DFT results

## TaWS2Se2 (space group P3m1)
r²SCAN+rVV10 results
lattice constant a: 3.311 Å
lattice constant c: 12.71 Å
density: 8.072 g/cm³
mean distance to the nearest neighbour: 2.479 Å
shortest distance from W to its first shell of neighbours: 2.430 Å
longest distance from W to its first shell of neighbours: 2.541 Å